Calculated properties

Calculations on Sc4LiAg3 (P4/mmm, tetragonal) with MS-B86bl yield a calculated band gap of 0.00 eV.
With GGA-PBEsol, we obtain for Y2TaNbSn2 (P-4m2, tetragonal) a volume of 23.1 A^3/atom.